DFT-PBEsol predicts that As2Cu2Sr (space group I4/mmm) (r2SCAN structure) has a mean Fermi velocity v_F of 5.63 ×10⁵ m/s.

LAK gives LuNi2Si2 (space group I4/mmm) (r2SCAN structure) a mean Fermi velocity v_F of 5.23 ×10⁵ m/s.

r2SCAN with spin–orbit coupling predicts that BaPtSb (space group P-6m2) (r2SCAN structure) (remark: without dispersion, so weakly bound layers or chains may lie too far apart) has a mean Fermi velocity v_F of 6.62 ×10⁵ m/s.

r2SCAN with spin–orbit coupling predicts that AuPb3 (space group I-42m) (r2SCAN structure) has a mean Fermi velocity v_F of 5.12 ×10⁵ m/s.

DFT-r2SCAN predicts that LaNiGa2 (space group Cmmm) (r2SCAN structure, axes a < c < b) has a mean Fermi velocity v_F of 4.58 ×10⁵ m/s.

DFT-r2SCAN gives Sr3In11 (space group Immm) (r2SCAN structure, axes a < b < c) a mean Fermi velocity v_F of 7.98 ×10⁵ m/s.

LAK gives LuRh3C (space group Pm-3m) (r2SCAN structure) a mean Fermi velocity v_F of 5.27 ×10⁵ m/s.

LAK gives hcp Sr (r2SCAN structure) a mean Fermi velocity v_F of 4.84 ×10⁵ m/s.

r2SCAN with spin–orbit coupling predicts that BaPtSi3 (space group I4mm) (r2SCAN structure) has a mean Fermi velocity v_F of 7.03 ×10⁵ m/s.

r2SCAN with spin–orbit coupling gives BaSe3Ta (space group P6_3/mmc) (r2SCAN structure) (remark: without dispersion, so weakly bound layers or chains may lie too far apart) a mean Fermi velocity v_F of 4.57 ×10⁵ m/s.

LAK predicts that MgNi2Sn (space group Fm-3m) (r2SCAN structure) has a mean Fermi velocity v_F of 6.99 ×10⁵ m/s.

DFT-HSE06 gives Ca2Cu2Ga (space group Immm) (r2SCAN structure, axes a < b < c) a mean Fermi velocity v_F of 8.04 ×10⁵ m/s.

r2SCAN with spin–orbit coupling gives gamma-MoC (space group P-6m2) (r2SCAN structure) a mean Fermi velocity v_F of 6.09 ×10⁵ m/s.

DFT-PBEsol predicts that Ge2Rh2Y (space group I4/mmm) (r2SCAN structure) has a mean Fermi velocity v_F of 5.27 ×10⁵ m/s.

DFT-PBEsol gives HgNa2Pb (space group Cmcm) (r2SCAN structure, axes c < b < a) a mean Fermi velocity v_F of 5.76 ×10⁵ m/s.

DFT-HSE06 gives PtHg (space group P4/mmm) (r2SCAN structure) a mean Fermi velocity v_F of 14.1 ×10⁵ m/s.

DFT-HSE06 gives CaGeZn (space group P6_3/mmc) (r2SCAN structure) (remark: its Fermi surface is small, so slight doping could change this greatly) a mean Fermi velocity v_F of 3.99 ×10⁵ m/s.

DFT-PBEsol gives C2ClLa2 (space group C2/c) (r2SCAN structure, axes b < c < a) a mean Fermi velocity v_F of 5.51 ×10⁵ m/s.

DFT-HSE06 gives LaRhIn2 (space group Cmcm) (r2SCAN structure, axes a < c < b) a mean Fermi velocity v_F of 6.68 ×10⁵ m/s.

r2SCAN with spin–orbit coupling predicts that Lu2Pt (space group Pnma) (r2SCAN structure, axes b < a < c) has a mean Fermi velocity v_F of 2.24 ×10⁵ m/s.

DFT-HSE06 predicts that InLaPt (space group P-62m) (r2SCAN structure) has a mean Fermi velocity v_F of 4.70 ×10⁵ m/s.

LAK predicts that Nb4NiSi (space group P4/mcc) (r2SCAN structure) has a mean Fermi velocity v_F of 2.41 ×10⁵ m/s.

LAK gives As2Hf (space group Pnma) (r2SCAN structure, axes b < a < c) a mean Fermi velocity v_F of 4.94 ×10⁵ m/s.

r2SCAN with spin–orbit coupling predicts that CaPb3 (space group Pm-3m) (r2SCAN structure) (remark: the lattice has imaginary phonons at 295 K in one or more functionals) has a mean Fermi velocity v_F of 7.66 ×10⁵ m/s.

DFT-r2SCAN predicts that As7Ni12Y2 (space group P-6) (r2SCAN structure) has a mean Fermi velocity v_F of 2.21 ×10⁵ m/s.

LAK gives D019 Al3Y (space group P63/mmc) (r2SCAN structure) a mean Fermi velocity v_F of 7.29 ×10⁵ m/s.

DFT-r2SCAN gives LaPt2Si2 (space group P4/nmm) (r2SCAN structure) a mean Fermi velocity v_F of 5.69 ×10⁵ m/s.

DFT-r2SCAN gives L12 ZrRh3 (space group Pm-3m) (r2SCAN structure) a mean Fermi velocity v_F of 5.67 ×10⁵ m/s.

DFT-HSE06 gives LaNiSn2 (space group Cmcm) (r2SCAN structure, axes a < c < b) a mean Fermi velocity v_F of 7.32 ×10⁵ m/s.

LAK gives CaZn11 (space group I4_1/amd) (r2SCAN structure) a mean Fermi velocity v_F of 8.68 ×10⁵ m/s.

LAK gives Nb3S6Sn (space group P6_322) (r2SCAN structure) a mean Fermi velocity v_F of 3.83 ×10⁵ m/s.

LAK gives Ga2Ni3Y (space group P6/mmm) (r2SCAN structure) a mean Fermi velocity v_F of 5.03 ×10⁵ m/s.